formula  space group  theory  result
ordered Ga0.5Al0.5Sb  P-4m2  r²SCAN+rVV10  cell volume per atom 28.8 Å³/atom
Fe7(AsO4)6  P-1  r²SCAN+U  calculated electronic band gap 1.06 eV
Sr3Fe2O5Br2  I4/mmm  derived from the RPA on the spins' coupling (on r²SCAN+U's orbitals)  energy gain of the best antiparallel spin arrangement over parallel alignment in the random phase approximation 263 meV per magnetic atom
(12-38) Y4Mg3Tl surface  R-3m  r2SCAN  electron work function 3.28 eV